{"formula": "trigonal KRb2As2Cl9", "sg": "No. 150", "xc": "r2SCAN + spin-orbit coupling", "magnitude of the valence-band spin splitting [meV]": 0.00, "conduction-electron spin splitting [meV]": 0.00}
{"formula": "monoclinic intermetallic Nb2Co3Pt2", "sg": "No. 12", "xc": "DFT (r2SCAN)", "electric field gradient Vzz at Nb [×10²¹ V/m²]": 3.85, "Nb quadrupolar asymmetry parameter ηQ": 0.91, "Nb quadrupolar coupling constant CQ (absolute value) [MHz]": 29.8, "highest zero-field quadrupole resonance frequency of the Nb nuclei [MHz]": 4.62}
{"formula": "Y6Mg5Sb", "sg": "Cmmm", "xc": "DFT (r2SCAN)", "n(Y 4d) per atom summed over filled states": 2.5, "EF-referenced center of mass of the occupied Y 4d partial DOS [eV]": -1.26, "n(Sb 5s) per atom summed over filled states": 1.5, "EF-referenced center of mass of the occupied Sb 5s partial DOS [eV]": -9.92, "n(Sb 5p) per atom summed over filled states": 3.9, "EF-referenced center of mass of the occupied Sb 5p partial DOS [eV]": -3.21}
{"formula": "monoclinic platinum bismuth telluride Pt3Bi2Te2", "sg": "No. 12", "xc": "DFT (r2SCAN)", "formation energy per atom [eV per atom]": -0.29}